{"formula": "4H-Cu", "case": "(0001) surface, slab thickness = 6.2 Å", "measured": "Cu (fcc, Fm-3m): mean surface energy = 1.75 J/m²", "xc": "PW91", "remark": "doubtful: it includes the strain energy of another functional's geometry", "surface energy γ [J/m2]": 1.25}